Compound & Symmetry & Case & Method & Result \\
\hline
Pb4Sn2SeTe5 & P3m1 & - & MACE-MPA-0 (machine-learned potential) & formation energy -0.41 eV/atom \\
In2Ga3Al3As8 & P3m1 & P3m1 order with 40% unlike pairs & DFT-PBEsol & energy relative to the P3m1 order with 20% unlike pairs 0.035 meV/atom \\
Zr3Pt4Sb2As2 & I-42m & - & MACE-MPA-0 (machine-learned potential) & lowest optical phonon at the zone centre (negative if imaginary) 63.36 cm⁻¹ \\
Mn4PAs3 & Pm & - & DFT-PBEsol & net magnetic moment 0.77 μB/atom \\
Ta-Zr-Fe compound Ta$_4$ZrFe$_5$ & #123 & at p = 6 GPa & DFT-PBEsol & bulk modulus 246 GPa \\
Mg$_3$SnSe$_2$Te$_2$ & #123 & - & DFT (r2SCAN) & formation energy -0.90 eV/atom \\
gallium aluminum nitride Ga$_2$AlN$_3$ & #8 & - & MACE-MPA-0 (machine-learned potential) & volume 11.4 Å³/atom \\
Ru-Ir-Co compound Ru$_4$IrCo & #156 & - & DFT-PBEsol & lattice constant a 2.679 Å; lattice constant c 12.56 Å; density 13.94 g/cm³; mean distance to the nearest neighbour 2.577 Å; shortest distance from Co to its first shell of neighbours 2.522 Å; longest distance from Co to its first shell of neighbours 2.679 Å \\
La1 Rb1 Se2 & R-3m & fixed RbLaS2 cell & PET-OMAD-S (machine-learned potential) & shear modulus (Hill average) 20.72 GPa; Young's modulus (Hill average) 54.86 GPa; elastic constant C11 80.46 GPa; elastic constant C12 33.72 GPa; elastic constant C13 38.48 GPa; elastic constant C33 86.43 GPa \\
magnesium cadmium mercury sulfide MgCdHgS$_3$ & #44 & - & DFT (r2SCAN) & volume 24.7 Å³/atom \\
Cs-Rb-Cd-Bi compound CsRbCd$_2$Bi$_2$ & #99 & - & DFT-PBEsol & density of states within about 0.2 eV of the Fermi level 0.125 states/eV per atom; shear modulus (Hill average) 9.42 GPa; Young's modulus (Hill average) 24.11 GPa; elastic constant C11 39.50 GPa; elastic constant C12 10.53 GPa; elastic constant C13 11.32 GPa \\
Y-Ir-Pd compound Y$_2$IrPd$_3$ & #166 & at p = 4 GPa & r2SCAN+SOC & calculated band gap 0.00 eV \\
C14H14PtO16 & P-1 & - & rVV10 & bulk modulus 25 GPa \\
Nb$_4$B$_2$SnSe & #187 & - & DFT (r2SCAN) & volume 15.8 Å³/atom \\
copper manganese oxide CuMnO$_2$ & #2 & biaxial ε$_∥$ = +2%, (001) plane & SCAN & net magnetic moment 0.00 μB/atom \\
cadmium zinc selenide CdZnSe$_2$ & #33 & - & DFT-PBEsol & volume 25.1 Å³/atom \\